- Cu4MoTaTi6 in I4/mmm, no. 139: r2SCAN (remark: doubtful: the cell and its end members may not have kept one structure) mixing energy relative to Ti3MoCu2 and Ti3TaCu2 in the P4/mmm structure 30.83 meV/atom